DFT results

We ran r2SCAN on B1 Fe4 La1 [P6/mmm, no. 191] and found that its average Bader volume of La is 19.7 Å3, its average Bader volume of Fe is 13.6 Å3 and its average Bader volume of B is 10.2 Å3.
When ordered Cs0.5Na0.5NO3 [C2/c, no. 15] is calculated with r2SCAN, the average Bader volume of Cs is 34.9 Å3, the average Bader volume of Na is 8.8 Å3, the average Bader volume of N is 5.9 Å3 and the average Bader volume of O is 16.9 Å3.
When Co2 Mg1 Ni1 O6 [P-1, no. 2] is calculated with r²SCAN+U, the average Bader volume of Mg is 4.5 Å3, the average Bader volume of Ni is 8.7 Å3, the average Bader volume of Co is 6.8 Å3 and the average Bader volume of O is 12.4 Å3.
We ran r²SCAN+rVV10 on Br6 K4 Mg1 [R-3c, no. 167] and found that its average Bader volume of K is 21.6 Å3, its average Bader volume of Mg is 6.0 Å3 and its average Bader volume of Br is 41.3 Å3.
We ran r2SCAN on O5 S1 Zn2 [C2/m, no. 12] and found that its average Bader volume of Zn is 10.0 Å3, its average Bader volume of S is 3.5 Å3 and its average Bader volume of O is 14.8 Å3.
We ran r²SCAN+rVV10 on Ac1 Ag1 S3 Sr1 [Cmcm, no. 63] and found that its average Bader volume of Ag is 20.1 Å3, its average Bader volume of Sr is 19.8 Å3, its average Bader volume of Ac is 23.8 Å3 and its average Bader volume of S is 30.5 Å3.
When tetragonal MoSi2 is calculated with r2SCAN, the average Bader volume of Mo is 14.3 Å3 and the average Bader volume of Si is 12.9 Å3.
We ran r2SCAN on Ag2 Al6 Ba1 [P4/mmm, no. 123] and found that its average Bader volume of Ba is 27.1 Å3, its average Bader volume of Ag is 27.9 Å3 and its average Bader volume of Al is 16.9 Å3.
We ran r2SCAN on N1 Sb1 Zr6 [R-3, no. 148] and found that its average Bader volume of Zr is 20.0 Å3, its average Bader volume of Sb is 31.3 Å3 and its average Bader volume of N is 12.4 Å3.
When Cr1 Fe2 O5 [C2/c, no. 15] is calculated with r²SCAN+U, the average Bader volume of Fe is 7.7 Å3, the average Bader volume of Cr is 6.8 Å3 and the average Bader volume of O is 11.8 Å3.
When Cu3 Pd3 Sc2 [Pmmm, no. 47] is calculated with r2SCAN, the average Bader volume of Sc is 9.9 Å3, the average Bader volume of Pd is 18.7 Å3 and the average Bader volume of Cu is 14.3 Å3.
When RbTl2GaF6 [P21/c] is calculated with r2SCAN, the average Bader volume of Rb is 24.8 Å3, the average Bader volume of Tl is 30.5 Å3, the average Bader volume of Ga is 6.5 Å3 and the average Bader volume of F is 15.0 Å3.
We ran r2SCAN on Co1 Pt2 Sn4 [R-3m, no. 166] and found that its average Bader volume of Co is 13.8 Å3, its average Bader volume of Pt is 23.8 Å3 and its average Bader volume of Sn is 20.6 Å3.
When Ir1 Pt6 Rh5 [Immm, no. 71] is calculated with r2SCAN, the average Bader volume of Rh is 13.4 Å3, the average Bader volume of Ir is 14.9 Å3 and the average Bader volume of Pt is 15.4 Å3.
When Mg1 O5 Si1 V1 [P1, no. 1] is calculated with r²SCAN+U, the average Bader volume of Mg is 5.2 Å3, the average Bader volume of V is 6.9 Å3, the average Bader volume of Si is 2.8 Å3 and the average Bader volume of O is 13.5 Å3.
When Cr1 Na1 O8 Se2 [C2/m, no. 12] is calculated with r2SCAN, the average Bader volume of Na is 9.0 Å3, the average Bader volume of Cr is 7.7 Å3, the average Bader volume of Se is 8.3 Å3 and the average Bader volume of O is 15.3 Å3.
We ran r2SCAN on Ge2 In5 La4 [P2/m, no. 10] and found that its average Bader volume of La is 25.5 Å3, its average Bader volume of In is 31.9 Å3 and its average Bader volume of Ge is 26.4 Å3.
When Co2 O5 P1 [C2/c, no. 15] is calculated with r²SCAN+U, the average Bader volume of Co is 8.4 Å3, the average Bader volume of P is 2.8 Å3 and the average Bader volume of O is 13.4 Å3.
When Mg1 Si1 [Cmcm, no. 63] is calculated with r2SCAN, the average Bader volume of Mg is 6.8 Å3 and the average Bader volume of Si is 30.5 Å3.
When F6 Fe1 Li2 [P4_2/mnm, no. 136] is calculated with r²SCAN+U, the average Bader volume of Li is 2.9 Å3, the average Bader volume of Fe is 6.3 Å3 and the average Bader volume of F is 13.6 Å3.
When Cr1 K1 O6 U1 [P2_1/c, no. 14] is calculated with r²SCAN+U, the average Bader volume of K is 20.8 Å3, the average Bader volume of Cr is 7.1 Å3, the average Bader volume of U is 14.2 Å3 and the average Bader volume of O is 16.2 Å3.
When Cr1 Mo1 S2 Se2 [P-6m2, no. 187] is calculated with r²SCAN+rVV10, the average Bader volume of Cr is 9.9 Å3, the average Bader volume of Mo is 12.6 Å3, the average Bader volume of Se is 24.2 Å3 and the average Bader volume of S is 21.6 Å3.
We ran r²SCAN+rVV10 on C4H5CdN2O4P [P2_1/c, no. 14] and found that its average Bader volume of Cd is 14.7 Å3, its average Bader volume of C is 10.2 Å3, its average Bader volume of P is 3.3 Å3, its average Bader volume of O is 17.2 Å3, its average Bader volume of N is 14.7 Å3 and its average Bader volume of H is 4.5 Å3.
When C28H32CdO9 [C2, no. 5] is calculated with r²SCAN+rVV10, the average Bader volume of Cd is 16.5 Å3, the average Bader volume of H is 5.5 Å3, the average Bader volume of C is 9.6 Å3 and the average Bader volume of O is 17.3 Å3.
When V3Ru2Pt3 [Immm] is calculated with r2SCAN, the average Bader volume of V is 9.5 Å3, the average Bader volume of Ru is 14.7 Å3 and the average Bader volume of Pt is 18.5 Å3.
We ran r2SCAN on MnPd4Zn5 [P4/mmm] and found that its average Bader volume of Mn is 13.1 Å3, its average Bader volume of Pd is 16.9 Å3 and its average Bader volume of Zn is 11.9 Å3.
We ran r2SCAN on Ga1 Ir2 La1 Si1 [I4mm, no. 107] and found that its average Bader volume of La is 20.4 Å3, its average Bader volume of Ir is 21.9 Å3, its average Bader volume of Ga is 14.7 Å3 and its average Bader volume of Si is 12.4 Å3.
We ran r2SCAN on Ca3YPt8 [R3m] and found that its average Bader volume of Ca is 12.7 Å3, its average Bader volume of Y is 14.9 Å3 and its average Bader volume of Pt is 21.4 Å3.
When B4 Mn1 Sm1 [Pbam, no. 55] is calculated with r2SCAN, the average Bader volume of Sm is 14.8 Å3, the average Bader volume of Mn is 9.9 Å3 and the average Bader volume of B is 9.1 Å3.
When B1 Ir1 Rh1 [Fdd2, no. 43] is calculated with r2SCAN, the average Bader volume of Rh is 14.5 Å3, the average Bader volume of Ir is 15.5 Å3 and the average Bader volume of B is 6.1 Å3.
We ran r²SCAN+rVV10 on B1 F7 Ge2 [Pnma, no. 62] and found that its average Bader volume of Ge is 17.2 Å3, its average Bader volume of B is 1.0 Å3 and its average Bader volume of F is 14.1 Å3.
When Cu1 P2 Sr1 [Fmm2, no. 42] is calculated with r2SCAN, the average Bader volume of Sr is 18.4 Å3, the average Bader volume of Cu is 12.4 Å3 and the average Bader volume of P is 24.4 Å3.